optB86b-vdW predicts that a sheet of Bi3SbTe6 has an E_vac − E_VBM of 5.45 eV.
r²SCAN+D3(BJ) predicts that a sheet of InGaSSe has an E_vac − E_VBM of 6.14 eV.
HSE06@PBE gives an atomically thin sheet of InSe (isotropic in-plane strain of +2%) an E_vac − E_VBM of 5.78 eV.
rVV10 gives a sheet of Hf2S3Se an E_vac − E_VBM of 6.13 eV.